Simulation summary

compound; space group; method; mean spins with what they induce (Fe) [μB]
La2FePtO6; P-1; r²SCAN+U; 4